Within PBEsol on HSE06 geometries, a substitutional Pt impurity next to a substitutional Se impurity in diamond cubic silicon (space group No. 227) (charge 0, spin 1, about C3v symmetry, nucleus: Si with 1 Pt at 2.32 Å and 3 Si at 2.34 to 2.36 Å, 2.32 Å from the atom with the most spin, mean of 3 alike) (remark: the ground state is unsure; a mean over unlike nuclei or directions; not a gapped ground state in this method; sensitive to the k-mesh; rough, as it's sensitive to the k-mesh; the isotropic part lacks core polarization) is found to have an isotropic hyperfine constant a(²⁹Si) of -18.7 MHz and a silicon-29 dipolar hyperfine coupling constant (A∥ − A_iso)/2 of -4.31 MHz.
An O atom (bonded to 1 Ga and 2 Zn; to 2 Ga and 2 Zn without the defect; 1.62 Å from the defect) at interstitial H (charge +1; as a hydroxyl; nearest metals Ga at 2.3 Å, Ga at 2.4 Å, Ga at 2.6 Å, Zn at 2.6 Å and Zn at 3.0 Å) in amorphous gallium zinc oxide with an atomic Ga:Zn ratio of 2:1 was studied in DFT-r2SCAN (remark: such values missed their lab check; a learned potential made the glass), where its C_Q(¹⁷O) equals -3.76 MHz and its EFG tensor asymmetry equals 0.83.
A surface Si atom (bonded to 4 Ni and Si, and to Ru of the adsorbate; 0.2 Å above the adsorbate-free surface's top heavy atom; one of 2 alike) beside intact adsorbed Ru(EtCp)2 on bare, unpassivated NiSi(010) (space group No. 62, Pnma setting, b shortest) (coverage 0.44 per nm²) was studied in RPBE ΔSCF on r2SCAN+rVV10 geometries (remark: its lab check passed, but had no case like this; the thin slab distorts; the surface is metastable, as it has a lower form; partly dissociated, with a bond stretched by over 18%), where its binding energy of the Si 2p3/2 photoemission line (zero at the Fermi level, calibrated using one measured line) equals 99.20 eV and its Si 2p3/2 relative binding energy (substrate line set to zero) equals -0.47 eV.
A surface Ti atom (bonded to 5 N, and to Al of the adsorbate; 0.1 Å below the adsorbate-free surface's top heavy atom) beside the adsorbed product of the step AlEt3 → AlEt2* + Et* on clean TiN(100) (coverage 0.86 per nm²) was studied in PBEsol ΔSCF on r2SCAN+rVV10 geometries (remark: its lab check passed, but had no case like this; the product may have lower forms), where its Ti 2p3/2 relative binding energy (substrate line set to zero) equals -0.16 eV.
Be incorporated on the B sublattice next to Si incorporated on the B sublattice in h-boron nitride (at the measured lattice, charge +1, spin 1/2, about C1 symmetry, nucleus: N with 3 B at 1.44 to 1.48 Å, 2.51 Å from the atom with the most spin) was studied in DD-PBE0 on HSE06 geometries, where its a_iso(¹⁴N) equals 2.30 MHz, its ¹⁴N anisotropic hyperfine constant b (A∥ = a + 2b) equals 3.13 MHz, its ¹⁴N NQCC equals -0.30 MHz and its spin-up minus spin-down electron count in the atom's Voronoi cell equals 0.060 electrons.
Randomly distributed Cu_Ir substitutional defects in cubic iridium (Ir) (space group No. 225) (5.8 per 100 lattice sites, atoms at rest, averaged over directions) was studied in r2SCAN + Kubo-Greenwood on PBEsol geometries, where its electrical resistivity in the T → 0 limit equals 21.3 μΩ-cm and its ratio of residual resistivity ρ0 to defect content equals 3.7 μΩ cm per % of sites.
Within DD-r2SCAN, Ti incorporated on the La sublattice in A-type lanthanum oxide (net spin 1 μB at charge +2 and 0 μB at charge +1) is found to have a ΔQ (+2/+1) of 3.50 amu^½ Å and a maximum atomic displacement between charge states +2 and +1 of 0.20 Å.
S incorporated on the O sublattice next to an O monovacancy in beta-gallium oxide (space group No. 12) (in the lowest form on its migration path) was studied in DD-r2SCAN (remark: a rival form or path lies close; not checked against measurements), where its lowest eigenvalue of the elastic dipole tensor in charge state 0 (positive for lattice expansion) equals 1.9 eV, its intermediate principal elastic dipole component, charge 0 (sign convention: positive = expansive) equals 8.1 eV and its P1 in the 0 charge state (elastic dipole principal values ordered P1 ≥ P2 ≥ P3, positive for dilatation of the crystal) equals 15.8 eV.
Within RPBE//rev-vdW-DF2, CH3CH(CH3)OH adsorbed on Ru(0001) precovered with 2,3-dimethylbutadiene at 1.3 molecules per nm² (1.59 nm² cell, dmbd: 2,3-dimethylbutadiene) (remark: the same calculation in rev-vdW-DF2 missed its lab check on clean surfaces; the clean surface's cell may differ in width) is found to have an adsorption energy penalty vs. the clean surface (positive = weaker binding) of 0.16 eV.
the surface reaction H2O* + F* → HF* + OH* on an Al/Cu-terminated θ-CuAl2(101) slab was studied in RPBE//rev-vdW-DF2 (remark: not checked against measurements), where its reaction energy for separately adsorbed reactants and products equals 0.65 eV.
A C atom (in C6H18N3Ti; bonded to 3 H and N; one of 6 alike) of the adsorbed product of the step N-H* + Ti(NMe2)4 → N-Ti(NMe2)3* + HNMe2 on β-Si3N4(0001) surface with 6.0 NH2 and 6.0 NH groups per nm² (coverage 0.67 per nm²) was studied in r2SCAN ΔSCF on r2SCAN+rVV10 geometries (remark: not checked against measurements; the product may have lower forms), where its C 1s core-level shift referenced to C with 3 H neighbours and one N neighbour in Ti(NMe2)4 vapour, averaged over 8 such atoms equals -0.90 eV, its initial-state part of the C 1s shift (relative to C bonded to 3 H and N in gaseous Ti(NMe2)4, a mean over 8 such atoms) equals -0.11 eV and its final-state (screening) part of the C 1s shift (relative to C bonded to 3 H and N in gaseous Ti(NMe2)4, a mean over 8 such atoms) equals -0.79 eV.
The band of the rock of CH3 bonded to N (mixed with the antisymmetric N-C stretch of CH3 bonded to N; the 2nd highest in wavenumber of 3 such; 8 modes per cell) at the reacting site after the step Zn-O-H* + Hf(NMe2)4 → Zn-O-Hf(NMe2)3* + HNMe2 (earlier: ZnMe2 binds at O-H and loses Me as CH4, then H2O replaces the grafted group's Me with OH, releasing CH4) on hydroxylated α-cristobalite SiO2(101) (single silanols, 4.9 OH/nm²) (1.6 nm² cell) was studied in DFT-PBEsol (remark: such values missed their lab check in r2SCAN+rVV10; the product may have lower forms), where its intensity-weighted band centre (harmonic) equals 1079 cm^-1.
An O atom (bonded to 1 In and 3 Zn; 3.13 Å from the defect) at an O vacancy holding one H (charge -1; as H on metal; the missing O was bonded to 1 In and 3 Zn; nearest metals Zn at 1.5 Å, Zn at 1.9 Å, In at 2.2 Å, Zn at 2.7 Å and Zn at 2.9 Å) in amorphous In-Zn oxide (In:Zn = 1:3) was studied in DFT-r2SCAN (remark: such values missed their lab check; a learned potential made the glass; it may ionize in a larger cell; metals trap two of the electrons, and in HSE06 such forms are almost never as stable as charge +1; the sign means little, as η is near 1), where its C_Q(¹⁷O) equals -2.65 MHz and its EFG tensor asymmetry equals 0.99.
interstitial S in the subsurface of Si-terminated TaSi2(10-12) (1.0 S atoms/nm², most stable site up to 2.15 Å deep) was studied in BEEF-vdW on rescaled rev-vdW-DF2 geometries (remark: the same calculation in rev-vdW-DF2 missed its lab check on pure metals; a host atom moved far off its site; metastable, as a structure with a displaced host atom lies over 1 eV lower), where its reaction energy for H2S(g) → S(absorbed) + H2(g) (negative if exothermic) equals 3.58 eV and its ΔE relative to on-surface S equals 5.64 eV.
Within ωB97M-V without VV10//ωB97X-D3(BJ), gaseous TeH(OtBu) (name: (tert-butoxo)hydridotellurium) is found to have a total dipole moment of 1.37 D.
MoBr2(ads) → MoBr(ads) + Br(ads) on MoSi2(112) (tetragonal, Si termination, O precoverage 12.1 nm⁻²) (1.24 nm² cell) was studied in harmonic transition-state theory on r2SCAN+rVV10//rev-vdW-DF2 (remark: the same calculation in rev-vdW-DF2 missed its lab check on clean surfaces' barriers; the surface itself rearranges; the layer rearranges into a higher form than its reference, and a lower one may exist; the layer has a lower arrangement that the search missed; the saddle has no imaginary mode on a rigid slab; may include a further rebuilding of the surface), where its 300 °C reverse rate constant per site at unit coverages, log10(k/s⁻¹) equals -1.3.
Within PBEsol on HSE06 geometries, Ga incorporated on the Sn sublattice next to N incorporated on the O sublattice in cassiterite (tin dioxide) (charge -1, spin 1/2, about C2v symmetry, nucleus: Sn with 6 O at 2.04 to 2.07 Å, 4.76 Å from the atom with the most spin) (remark: the isotropic part lacks core polarization) is found to have an a_iso(¹¹⁹Sn) of 45.4 MHz and an axial component b of the tin-119 hyperfine tensor (A∥ = A_iso + 2b) of 0.72 MHz.
Si incorporated on the In sublattice next to an O monovacancy in c-indium oxide (charge +3, C1 symmetry, local vibrational mode: the 2nd highest of 4) was studied in DFT-r2SCAN (remark: its lab check passed, but had no case like this), where its ν_harm equals 815 cm^-1 and its harmonic frequency with the defect's ²⁸Si replaced by ³⁰Si equals 807 cm^-1.
Within r2SCAN-D4//ωB97X-D3(BJ), the gas-phase DEA pathway of Cr(C2H4)(CO)4 with Cr(C2H4)(CO)3⁻ as the ionic fragment and CO as the neutral fragment (remark: not checked against measurements; the double hybrid and the other functionals disagree) is found to have a thermochemical threshold at 0 K of -0.04 eV.
Within r2SCAN+rVV10, zincblende ZnS with 33.3% Cd cation substitution (stress-free, one quasi-random Zn32Cd16S48 cell) (remark: the same calculation in HSE06 missed its lab check) is found to have a computed bandgap (counting any defect levels) of 2.17 eV.
Within RPBE on rescaled r2SCAN geometries, He trapped at a vacancy of N in ZrN (space group Fm-3m) (remark: not checked against measurements) is found to have a common logarithm of the vacancy content per matrix atom that puts half of the He in He–vacancy complexes at 100 °C of -12.3, a common logarithm of the vacancy content per matrix atom that puts half of the He in He–vacancy complexes at 400 °C of -7.4 and a common logarithm of the vacancy content per matrix atom that puts half of the He in He–vacancy complexes at 800 °C of -5.1.
Within TASK, a Ga vacancy near the interface of amorphous Al2O3 on amorphous InGaZnO4 (2.2 Å into the amorphous InGaZnO4 from interface 1) (remark: one site in one model; the glass itself may hold the carrier; includes a wider rearrangement of the stack; an unsure charge correction; the same calculation in HSE06 missed its lab check) is found to have a (+1/-1) charge transition level above the a-InGaZnO4 VBM of 0.65 eV and a (0/-1) charge transition level above the a-InGaZnO4 VBM of 0.05 eV.
Within PBEsol ΔSCF on r2SCAN geometries, Be incorporated on the Al sublattice next to Si incorporated on the Al sublattice in wurtzite aluminum nitride (space group No. 186) (charge 0, atom: Be with 4 N at 1.79 to 2.01 Å, part of the defect) (remark: such values missed their lab check, which had only other elements) is found to have a Be 1s BE shift referenced to the beryllium-on-aluminum defect with charge -1 of 0.66 eV.
Within RPBE ΔSCF on r2SCAN+rVV10 geometries, a Zr atom (bonded to 4 N) of intact adsorbed Zr(NMe2)4 on bare (110)-oriented tungsten surface (coverage 0.88 per nm²) (remark: not checked against measurements; at best metastable, as a reacted form is lower; less sure for a transition metal in a compound) is found to have a core-level Zr 3d5/2 binding-energy shift (relative to Zr bonded to 4 N in gaseous Zr(NMe2)4, after adding the adsorbate-free surface's work function) of -0.69 eV.